Simulation summary

1. bixbyite In₂O₃ [Ia3̄, cubic], indium-site vacancy (V_In), charge +2, spin 3/2, on the In site with 6 O at a mean 2.19 Å, about C2 symmetry, nucleus: In with 6 O at 2.13 to 2.23 Å, 2.18 Å from the atom with the most spin, mean of 2 alike: DD-PBE0 on HSE06 geometries (remark: a lower, rearranged state exists; the state is in doubt; the ground state is unsure; the isotropic part lacks core polarization) A_iso(¹¹⁵In) -29.7 MHz, axial component of the ¹¹⁵In hyperfine tensor, (A∥ − a_iso)/2 -0.66 MHz
2. monoclinic indium gallium zinc oxide (InGaZnO₄) [P2/m, monoclinic], silicon-vacancy pair (Si_Ga–V_In), Ga and Zn ordered in rows, charge -1, spin 1/2, on the In site with 6 O at a mean 2.19 Å, about C1 symmetry, nucleus: In with 6 O at 2.14 to 2.24 Å, 5.06 Å from the atom with the most spin: hybrid DFT (HSE06) (remark: the isotropic part lacks core polarization) A_iso(¹¹⁵In) -5.12 MHz, axial component of the ¹¹⁵In hyperfine tensor, (A∥ − a_iso)/2 0.26 MHz